With r2SCAN+rVV10, we obtain for TlLaTiS4 (P21/m, no. 11) an electrons per atom (filled shells, Ti 3d) of 2.7, an electrons per atom (filled shells, S 3p) of 4.6 and a band centre from the valence band top (filled shells, S 3p) of -1.60 eV. Calculations on HfPd4Au2 (P1, no. 1) with DFT-r2SCAN yield an electrons per atom (filled shells, Hf 5d) of 2.7, a band centre from the Fermi level (filled shells, Hf 5d) of -3.50 eV, an electrons per atom (filled shells, Pd 4d) of 9.3, a band centre from the Fermi level (filled shells, Pd 4d) of -2.87 eV, an electrons per atom (filled shells, Au 5d) of 9.6 and a band centre from the Fermi level (filled shells, Au 5d) of -4.72 eV. Calculations on LaAg4Al8 (I4/mmm, no. 139) with DFT-r2SCAN yield an electrons per atom (filled shells, La 5d) of 2.6, a band centre from the Fermi level (filled shells, La 5d) of -2.59 eV, an electrons per atom (filled shells, La 4f) of 0.2, a band centre from the Fermi level (filled shells, La 4f) of -1.63 eV, an electrons per atom (filled shells, Ag 4d) of 9.7 and a band centre from the Fermi level (filled shells, Ag 4d) of -6.37 eV. With DFT-r2SCAN, we obtain for ZnSe (R3m, no. 160) an electrons per atom (filled shells, Zn 3d) of 10, a band centre from the valence band top (filled shells, Zn 3d) of -6.43 eV, an electrons per atom (filled shells, Se 4p) of 5.2 and a band centre from the valence band top (filled shells, Se 4p) of -2.50 eV. Calculations on Ba3Pd3Al (Cmcm, no. 63) with DFT-r2SCAN yield an electrons per atom (filled shells, Ba 5p) of 6.0, a band centre from the Fermi level (filled shells, Ba 5p) of -13.95 eV, an electrons per atom (filled shells, Pd 4d) of 9.6, a band centre from the Fermi level (filled shells, Pd 4d) of -2.83 eV, an electrons per atom (filled shells, Al 3p) of 2.4 and a band centre from the Fermi level (filled shells, Al 3p) of -2.14 eV. With DFT-r2SCAN, we obtain for CaMgPd6 (P4/mmm) an electrons per atom (filled shells, Pd 4d) of 9.5 and a band centre from the Fermi level (filled shells, Pd 4d) of -2.40 eV. With DFT-r2SCAN, we obtain for La3PdAu3 (Imm2, no. 44) an electrons per atom (filled shells, La 5d) of 2.1, a band centre from the Fermi level (filled shells, La 5d) of -2.40 eV, an electrons per atom (filled shells, La 4f) of 0.2, a band centre from the Fermi level (filled shells, La 4f) of -2.38 eV, an electrons per atom (filled shells, Pd 4d) of 9.3 and a band centre from the Fermi level (filled shells, Pd 4d) of -3.07 eV. With DFT-r2SCAN, we obtain for SrCoNi (Imma, no. 74) an electrons per atom (filled shells, Ni 3d) of 9.0, a band centre from the Fermi level (filled shells, Ni 3d) of -1.59 eV, an electrons per atom (filled shells, Co 3d) of 7.8 and a band centre from the Fermi level (filled shells, Co 3d) of -2.26 eV.